## ZnHfO3 (R3c), +2% biaxial strain in the (11-20) plane, other dimensions held
PBE results
remark: doubtful: a control may not isolate what it is meant to, or may not be quite as described
electron effective mass: 0.38 m_0

## InBN2 (P-4m2)
SCAN results
electron effective mass: 0.18 m_0

## Ba3Pb2O7 (I4/mmm)
LAK results
electron effective mass: 0.34 m_0

## Li2NbBiO6 (R3)
PBEsol results
electron effective mass: 0.63 m_0